First-principles data

Calculations on a Zn atom (bonded to 4 O at 1.93 to 2.11 Å) in amorphous InGaZnO4 (cooled at 3 K/ps) (defect-free, quenched sample 1) with r2SCAN with semicore states (remark: such values missed their lab check; a learned potential made the glass) yield a quadrupole coupling C_Q of ⁶⁷Zn of 33.0 MHz.